Computed values

compound & theory & shortest bond from adsorbate O to surface Mo [Å] & shortest bond from adsorbate Si to surface Mo [Å] & shortest bond from adsorbate H to surface Mo [Å] & O-H bond length within the adsorbate [Å] & O-Si bond length within the adsorbate [Å] & Si-H bond length within the adsorbate [Å] \\
\hline
SiHOH_ads on molybdenum (111) & rev-vdW-DF2 & 2.25 & 2.52 & 1.90 & 0.98 & 1.79 & 1.68 \\